DFT results

Compound; Case; Method; Remark; Result
N-doped amorphous Ga-Zn-O (one N_O, Ga:Zn = 1:2); O site, original bond lengths 1.89 Å (Ga) and 1.96, 2.01, 2.02 Å (Zn); HSE06 (relaxed in HSE06); "a learned potential made the glass; not checked against measurements, and a related check on crystals missed; one site in one model"; "reaction energy for filling the oxygen vacancy with ½N2 (charge state 0 → -1, Fermi level at the CBM, negative if favorable) 0.19 eV; reaction energy for filling the oxygen vacancy with ½N2 (charge state +2 → -1, Fermi level at the CBM, negative if favorable) -0.37 eV"
N on O's site in amorphous In-Ga-Zn oxide (In:Ga:Zn = 1:3:2); at an O site originally bonded to Ga at 1.79 Å, Zn at 1.94 Å, Zn at 2.10 Å, In at 2.41 Å; r²SCAN; "a learned potential made the glass; not checked against measurements, and a related check on crystals missed; one site in one model"; "reaction energy for filling the oxygen vacancy with ½N2 (charge state 0 → -1, Fermi level at the CBM, negative if favorable) 1.09 eV; reaction energy for filling the oxygen vacancy with ½N2 (charge state +2 → -1, Fermi level at the CBM, negative if favorable) 0.06 eV"
N-doped amorphous In-Ga-O (one N_O, In:Ga = 2:1); O site, original bond lengths 1.83 Å (Ga), 2.03 Å (In), 2.11 Å (In); r²SCAN; "a learned potential made the glass; not checked against measurements, and a related check on crystals missed; one site in one model"; "reaction energy for filling the oxygen vacancy with ½N2 (charge state 0 → -1, Fermi level at the CBM, negative if favorable) 0.83 eV; reaction energy for filling the oxygen vacancy with ½N2 (charge state +2 → -1, Fermi level at the CBM, negative if favorable) 1.47 eV"
F on O's site in amorphous InGaZnO4 of low density (4.75 g/cm³); at an O site originally bonded to Ga at 1.80 Å, Zn at 1.91 Å, Zn at 2.10 Å; r²SCAN; "a learned potential made the glass; not checked against measurements; one site in one model"; "reaction energy for filling the oxygen vacancy with ½F2 (charge state 0 → +1, Fermi level at the CBM, negative if favorable) -4.20 eV; reaction energy for filling the oxygen vacancy with ½F2 (charge state +2 → +1, Fermi level at the CBM, negative if favorable) -5.79 eV"
Cl on O's site in amorphous In-Ga-Zn oxide (In:Ga:Zn = 2:3:1); at an O site originally bonded to Ga at 1.88 Å, Ga at 2.02 Å, Zn at 2.12 Å, In at 2.22 Å; HSE; "a learned potential made the glass; not checked against measurements; one site in one model"; "reaction energy for filling the oxygen vacancy with ½Cl2 (charge state 0 → +1, Fermi level at the CBM, negative if favorable) -1.45 eV; reaction energy for filling the oxygen vacancy with ½Cl2 (charge state +2 → +1, Fermi level at the CBM, negative if favorable) -0.99 eV"
substitutional chlorine impurity (Cl_O) in amorphous In-Ga-Zn-O of composition In:Ga:Zn = 3:2:1; O site, d(Ga–O) = 1.86, 1.95 Å and d(In–O) = 2.15 Å in the defect-free cell; DD-PBE0; "a learned potential made the glass; not checked against measurements; one site in one model; includes a lasting rearrangement of the glass"; "reaction energy for filling the oxygen vacancy with ½Cl2 (charge state 0 → +1, Fermi level at the CBM, negative if favorable) -2.70 eV; reaction energy for filling the oxygen vacancy with ½Cl2 (charge state +2 → +1, Fermi level at the CBM, negative if favorable) -2.75 eV"
F-doped amorphous In-Ga-O (one F_O, In:Ga = 1:2); mean over 3 sites with 3 Ga around the replaced O; HSE; "a learned potential made the glass; not checked against measurements"; "reaction energy for filling the oxygen vacancy with ½F2 (charge state 0 → +1, Fermi level at the CBM, negative if favorable) -4.55 eV; reaction energy for filling the oxygen vacancy with ½F2 (charge state +2 → +1, Fermi level at the CBM, negative if favorable) -4.39 eV"
substitutional chlorine impurity (Cl_O) in amorphous In-Ga-Zn-O of composition In:Ga:Zn = 2:1:2; O site, original bond lengths 2.01 Å (Zn) and 2.08, 2.19, 2.24 Å (In); DD-PBE0; "a learned potential made the glass; not checked against measurements; one site in one model"; "reaction energy for filling the oxygen vacancy with ½Cl2 (charge state 0 → +1, Fermi level at the CBM, negative if favorable) -0.99 eV; reaction energy for filling the oxygen vacancy with ½Cl2 (charge state +2 → +1, Fermi level at the CBM, negative if favorable) -3.02 eV"
F on O's site in amorphous In-Ga oxide (In:Ga = 3:1); at an O site originally bonded to In at 2.13 Å, In at 2.21 Å, In at 2.31 Å, In at 2.64 Å; DD-PBE0; "a learned potential made the glass; not checked against measurements; one site in one model"; "reaction energy for filling the oxygen vacancy with ½F2 (charge state 0 → +1, Fermi level at the CBM, negative if favorable) -5.07 eV; reaction energy for filling the oxygen vacancy with ½F2 (charge state +2 → +1, Fermi level at the CBM, negative if favorable) -4.47 eV"
substitutional fluorine impurity (F_O) in amorphous In-Ga-Zn-O of composition In:Ga:Zn = 1:3:6; O site, original bond lengths 1.79 Å (Ga), 1.90 Å (Zn), 2.00 Å (Zn); HISS; "a learned potential made the glass; not checked against measurements; one site in one model; a lower form of another sort isn't counted"; "reaction energy for filling the oxygen vacancy with ½F2 (charge state 0 → +1, Fermi level at the CBM, negative if favorable) -3.59 eV; reaction energy for filling the oxygen vacancy with ½F2 (charge state +2 → +1, Fermi level at the CBM, negative if favorable) -4.01 eV"
substitutional chlorine impurity (Cl_O) in amorphous In-Ga-Zn-O of composition In:Ga:Zn = 4:1:1; O site coordinated by one Ga (2.00 Å), one Zn (2.07 Å) and two In (2.27, 2.30 Å) in the pristine host; DD-PBE0; "a learned potential made the glass; not checked against measurements; one site in one model; includes a lasting rearrangement of the glass"; reaction energy for filling the oxygen vacancy with ½Cl2 (charge state +2 → +1, Fermi level at the CBM, negative if favorable) -1.26 eV
N-doped amorphous In-Zn-O (one N_O, In:Zn = 1:1); O site, original bond lengths 1.93 Å (Zn) and 2.11, 2.13, 2.62 Å (In); r²SCAN; "a learned potential made the glass; not checked against measurements, and a related check on crystals missed; one site in one model"; "reaction energy for filling the oxygen vacancy with ½N2 (charge state 0 → -1, Fermi level at the CBM, negative if favorable) 0.93 eV; reaction energy for filling the oxygen vacancy with ½N2 (charge state +2 → -1, Fermi level at the CBM, negative if favorable) 1.25 eV"